Computed values

When Sc6Hf21C25 (01-12) [No. 166] is calculated with DFT-PBEsol, the work function is 4.2 eV.
We ran DFT-r2SCAN on Mg2PtGa (100) [No. 225] and found that its work function is 3.5 eV.
When TiTa3Re4 (01-15) [No. 166] is calculated with DFT-r2SCAN, the work function is 4.4 eV.
When VMnP (140) [No. 189] is calculated with r²SCAN+rVV10, the work function is 4.2 eV.
We ran DFT-r2SCAN on SrCaLaCu2ZnSi3 (101) [No. 12] and found that its work function is 3.5 eV.
We ran DFT-r2SCAN on the (111) surface of HfGa2Al [P4/mmm] and found that its work function is 4.3 eV.
We ran DFT-r2SCAN on Hf4SiN2 (130) [No. 63] and found that its work function is 3.6 eV.
We ran DFT-r2SCAN on CaIr2Al2 (102) [No. 139] and found that its work function is 3.6 eV.
When Ti6CN3 (20-1) [No. 11] is calculated with DFT-r2SCAN, the work function is 4.1 eV.
When Ti9O2N4 (11-26) [No. 165] is calculated with DFT-r2SCAN, the work function is 3.1 eV.
When the (11-20) surface of NiPtSn [P63/mmc] (no spin) is calculated with DFT-r2SCAN, the work function is 4.8 eV.
We ran DFT-r2SCAN on PaPt3 (0001) [No. 194] and found that its work function is 4.4 eV.
When Sc2Sn3Bi (105) [No. 141] is calculated with DFT-r2SCAN, the work function is 4.2 eV.
We ran DFT-PBEsol on Sc5Hf2Ta3Os10 (116) [No. 139] and found that its work function is 4.2 eV.
When the (110) surface of Pr3Ru4Ge13 [Pm-3n] is calculated with DFT-r2SCAN, the work function is 4.0 eV.
When D019 Fe3Ge (11-20) [No. 194] is calculated with DFT-r2SCAN, the work function is 4.2 eV.
When the (001) surface of BaMgPd [P4/nmm] is calculated with DFT-r2SCAN, the work function is 2.1 eV.
We ran DFT-PBEsol on the (001) surface of NaY4GaS4 [I4/m] and found that its work function is 3.2 eV.
We ran r²SCAN+rVV10 on the (10-14) face of yttrium monoxide (YO) [No. 166] and found that its work function is 3.9 eV.
When V3GaSi5 (30-31) [No. 152] is calculated with DFT-r2SCAN, the work function is 4.4 eV.
We ran DFT-r2SCAN on Mn3Co2Te (010) [No. 63] and found that its work function is 3.6 eV.
We ran DFT-r2SCAN on ThRh (111) [No. 63] and found that its work function is 3.4 eV.
We ran DFT-r2SCAN on the (210) surface of HfVP [Pnma] and found that its work function is 4.0 eV.
We ran DFT-r2SCAN on Ta10C9 (11-2) [No. 12] and found that its work function is 3.6 eV.
When the (201) surface of V2Ga5 [P4/mbm] is calculated with r²SCAN+rVV10, the work function is 4.4 eV.
We ran DFT-r2SCAN on the (111) surface of CaMg2Pt [Pnma] and found that its work function is 3.2 eV.
When Ni2Pd3 (15-1) [No. 15] is calculated with DFT-r2SCAN, the work function is 4.8 eV.
We ran r²SCAN+rVV10 on CoZn3 (116) [No. 139] and found that its work function is 4.5 eV.
We ran DFT-r2SCAN on Y2RuAl (311) [No. 225] and found that its work function is 3.1 eV.
When Ba3Pd2 (11-20) [No. 148] is calculated with DFT-r2SCAN, the work function is 2.3 eV.
We ran DFT-r2SCAN on AgCu2O4 (11-1) [No. 14] and found that its work function is 6.0 eV.
We ran DFT-r2SCAN on ScNi3Cu2 (131) [No. 65] (spin-paired calculation) and found that its work function is 4.4 eV.